## non-crystalline SiO2 with 4.1 surface OH groups per square nanometer, reaction [C4H10O3P]* + Ru(dmbd)(CO)3 → [C4H10O3P]Ru(dmbd)(CO)2* + CO (Ru(dmbd)(CO)3 = tricarbonyl(2,3-dimethylbutadiene)ruthenium) at a full inhibitor layer of butylphosphonic acid (bound by BuPO3H2 + OH* → PC4H10O3* + H2O; 3.4 per nm²), supercell area 1.45 nm², p_gas = 10 Pa
transition-state theory on r²SCAN+rVV10 results
remark: not checked against measurements; an unconfirmed saddle; one patch of a glass that a learned potential made; the slab has a lower form; with estimated vibrations
log10(net TOF / s⁻¹) at 150 °C, without competing reactions: -11.7
log10(net TOF / s⁻¹) at 250 °C, without competing reactions: -9.7
log10(net TOF / s⁻¹) at 350 °C, without competing reactions: -8.3